Computed values

Compound  Case  Functional  Remark  Electron affinity [eV]
Hf3ZrS2Se4Te2  2D slab  rev-vdW-DF2  doubtful  4.9